Simulation summary

CuInTi4Se8 in R3m, rhombohedral by r2SCAN → effective mass of electrons in the (001) plane 6.0 m0, electron m* (∥ c) 8.7 m0
KCu2TeCl8 in P-1, triclinic by r2SCAN+rVV10 → effective mass of electrons in the [10−1] direction 2.4 m0, effective mass of electrons at an angle of 13° to the crystallographic b axis 33 m0